Formula	Case	Theory	Remark	O 1s binding energy shift in the initial-state approximation, relative to the O mean in the pristine film [eV]	O 1s binding energy shift in the initial-state approximation, relative to the same atom without the defect [eV]
amorphous In-Ga-Zn oxide (In:Ga:Zn = 5:1:6)	O atom (bonded to 1 In, 1 Ga and 2 Zn; 3.54 Å from the defect) at interstitial H (charge +1; as a hydroxyl; nearest metals Zn at 2.4 Å, Ga at 2.6 Å, Zn at 2.6 Å, Zn at 2.7 Å and In at 2.8 Å)	r2SCAN	not checked against measurements; a learned potential made the glass; without the cell's charged background, about 0.2 eV higher per unit of positive charge; with the core hole its sign may differ	0.31	0.30
amorphous In-Ga oxide (In:Ga = 3:1)	O atom (bonded to 3 In and 1 Ga; 2.97 Å from the defect) at an O vacancy (charge 0; the missing O was bonded to 2 In and 1 Ga; nearest metals In at 1.9 Å, In at 2.1 Å, Ga at 2.1 Å, In at 3.4 Å and In at 3.5 Å)	r2SCAN	not checked against measurements; a learned potential made the glass; it may ionize in a larger cell; with the core hole its sign may differ	0.31	0.27
amorphous Ga-Zn-O with Ga:Zn = 2:1	O atom (bonded to 3 Ga; 3.26 Å from the defect) at an O vacancy (charge +2; the missing O was bonded to 2 Ga and 1 Zn; nearest metals Ga at 1.9 Å, Ga at 2.1 Å, Zn at 2.5 Å, Ga at 3.4 Å and Ga at 3.5 Å)	r2SCAN	not checked against measurements; a learned potential made the glass; without the cell's charged background, about 0.2 eV higher per unit of positive charge; with the core hole its sign may differ	0.71	-0.03
a-In–Ga–Zn–O with cation ratio In:Ga:Zn = 3:2:1	O atom (bonded to 2 In and 1 Ga; 2.93 Å from the defect) at interstitial H (charge -1; as a hydroxyl; nearest metals In at 2.4 Å, Zn at 2.4 Å, In at 2.5 Å, Ga at 2.6 Å and In at 3.1 Å)	r2SCAN	not checked against measurements; a learned potential made the glass; metals trap two of the electrons, and in HSE06 such forms are almost never as stable as charge +1; without the cell's charged background, about 0.2 eV higher per unit of positive charge; with the core hole its sign may differ	-0.15	-0.19